Calculated properties

2H-MoTe2 (P63/mmc) with P on 1.56% of the Te sites (4.1×10²⁰ cm⁻³) (bulk layered crystal, periodic array of neutral dopants, at the undoped r2SCAN+rVV10 lattice, no spin-orbit coupling) was studied in r²SCAN on r²SCAN+rVV10 geometries (remark: not checked against measurements; its carriers are neither clearly free nor bound; the valence band edge is ill-defined), where its calculated average position of the spin-minority impurity-derived gap band with respect to the valence band top equals 0.27 eV, its calculated low-energy edge of the spin-minority impurity band (IB) in the forbidden gap, measured from the VB top equals 0.25 eV, its calculated E_top − E_VBM of the minority-spin in-gap impurity band equals 0.30 eV, its minority-spin in-gap impurity band filling equals 1 %, its projection of the spin-down (minority) in-gap impurity band onto the P atom equals 16 % and its contribution from the neighbours of P to the impurity band in the band gap (minority spin) equals 19 %.